Simulation summary

a-InGaZnO4 (6.9 OH/nm²), surface Ga atom (bonded to 4 O; 2.1 Å below the adsorbate-free surface's top heavy atom) beside reacted GaMe3 (split into C2H6Ga (on O) and CH3 (on Ga)), coverage 0.86 × 10¹⁴ cm⁻² by HSE06 ΔSCF on r²SCAN+rVV10 geometries (remark: its lab check passed, but had no case like this; one small patch, and a learned potential made the glass; the surface is metastable, as it has a lower form; its calibration, in a metal, may not carry over; other products may be lower) => Ga 2p3/2 BE (vs. E_vac of the adsorbate-free surface, one-point calibration to experiment) 1122.50 eV
GaAs(100)-(2×2), ending in As-S pairs, surface Ga atom (bonded to 3 As and S; 1.5 Å below the surface's top heavy atom; one of 8 alike) by HSE06 ΔSCF on r²SCAN+rVV10 geometries (remark: its lab check passed, but had no case like this; its calibration, in a metal, may not carry over) => Ga 2p3/2 BE (vs. E_vac, one-point calibration to experiment) 1122.31 eV